Computed values

formula & space group & case & theory & remark & result \\
\hline
hexagonal BCaPt3 & P-6m2, No. 187 & - & PBEsol & - & calculated bandgap 0.00 eV \\
CuAgCdSnSSe3 & P1 & - & HSE06 & - & hole effective mass (harmonic mean over directions) 0.264 m_0; mixing energy relative to Ag2CdSnSSe3 and Cu2CdSnSSe3 in the Cm structure 1.039 meV/atom \\
tetragonal CoPdTi4 & P4/mmm, No. 123 & - & MACE-MPA-0 (machine-learned potential) & - & V/N 15.2 Å^3/atom \\
tetragonal AlHfS & P4/nmm, No. 129 & - & PBEsol & - & ρλ product along [001] 69.28 10⁻¹⁶ Ω m² \\
cubic Nb6PdTa & Pm-3, No. 200 & - & PBEsol & - & calculated bandgap 0.00 eV \\
trigonal MoS3TaTe & P3m1, No. 156 & - & optB86b-vdW & - & DOS near EF (about ±0.2 eV) 0.859 states/eV per atom; maximum spin magnetic moment on a single atom 0.000 μ_B \\
orthorhombic BeS2Zn & Pmn2_1, No. 31 & - & SevenNet-l3i5+D3(BJ) (machine-learned potential) & - & elastic Debye temperature θD 440.4 K \\
rhombohedral ordered In0.8Ga0.2P0.2As0.8 & R3m, No. 160 & under biaxial strain of +1.5% in the (0001) plane & HISS & - & V/N 26.8 Å^3/atom \\
cubic BaCdMoO6Sr & F-43m, No. 216 & - & PET-MAD-S 1.6 (machine-learned potential) & - & second-order elastic constant C11 235.2 GPa; second-order elastic constant C12 77.99 GPa; second-order elastic constant C44 -26.41 GPa \\
orthorhombic CN3RuTi3 & Pmm2, No. 25 & - & r2SCAN & - & enthalpy of formation -1.23 eV/atom \\
rhombohedral K3S3Sb & R3m, No. 160 & - & SevenNet-0 (machine-learned potential) & without LO-TO splitting & highest phonon wavenumber at q = 0 (without LO–TO splitting) 316 cm^-1 \\
monoclinic ordered La2GaSi1.5Ge1.5 & C2, No. 5 & - & SevenNet-0 (machine-learned potential) & doubtful: it relaxed to a cell whose proportions differ from the given one's by over 8% & V/N 23.1 Å^3/atom \\
orthorhombic Ge2La2ScZr & Immm, No. 71 & external pressure of 2 GPa & PET-OMAD-S (machine-learned potential) & - & V/N 23.9 Å^3/atom \\
rhombohedral As2Sc3 & R-3m, No. 166 & - & PBEsol & - & second-order elastic constant C33 114.9 GPa; second-order elastic constant C44 22.60 GPa; Voigt-Reuss-Hill Poisson ratio ν_VRH 0.317; longitudinal sound velocity vl (polycrystalline) 4.903 km s⁻¹; isotropic aggregate VS 2.538 km s⁻¹; elastic Debye temperature θD 301.9 K \\
stannite Cu2SiTe4Zn & I-42m, No. 121 & external pressure of 6 GPa & optB88-vdW & - & softest optical mode frequency at q = 0 (negative if unstable) 25.77 cm^-1 \\
cubic BHf3In & Pm-3m, No. 221 & - & HSE06 & - & enthalpy of formation -0.45 eV/atom \\
tetragonal Ag2Lu2O5Se2Sr3 & I4/mmm, No. 139 & cell parameters taken from Sr3Sc2Ag2O5Se2 & HSE06 & - & calculated direct gap Eg,dir 2.351 eV \\
trigonal C2Sb2Ti3V & P3m1, No. 156 & - & r2SCAN & - & DOS near EF (about ±0.2 eV) 0.482 states/eV per atom \\
Ti3WRu2 & P4/mmm & - & BLYP & - & calculated bandgap 0.00 eV \\
tetragonal NiPd5Ti2 & I4/mmm, No. 139 & - & PBEsol & - & longitudinal sound velocity vl (polycrystalline) 5.818 km s⁻¹; isotropic aggregate VS 3.165 km s⁻¹; elastic Debye temperature θD 436.3 K \\
rhombohedral AuCuLa2 & R-3m, No. 166 & cell parameters taken from La2PtAu & r2SCAN & - & DOS near EF (about ±0.2 eV) 1.674 states/eV per atom; mean Fermi speed 2.014 10⁵ m/s; free-carrier plasma energy averaged over all directions 2.938 eV; in-plane Drude plasma frequency 2.698 eV; bare c-axis plasma frequency ωp,c 3.368 eV; orientation-averaged ρλ product 17.44 10⁻¹⁶ Ω m² \\
orthorhombic Al3Fe6Si2V & Cmmm, No. 65 & - & OFR2 & - & calculated bandgap 0.00 eV \\
orthorhombic Ba2O6PbTi & Amm2, No. 38 & - & SevenNet-l3i5 (machine-learned potential) & - & softest optical mode frequency at q = 0 (negative if unstable) 72.26 cm^-1 \\
SrTlGaP2 & C2/m & - & PET-MAD-S 1.6 (machine-learned potential) & - & modulus of rigidity (Hill average) 36.75 GPa; E_VRH 89.27 GPa; highest Γ-point phonon frequency of the simulation cell 306.7 cm^-1; mixing energy relative to SrGa2P2 and SrTl2P2 in the R-3m structure -17.03 meV/atom; Voigt-Reuss-Hill Poisson ratio ν_VRH 0.215; longitudinal sound velocity vl (polycrystalline) 4.250 km s⁻¹ \\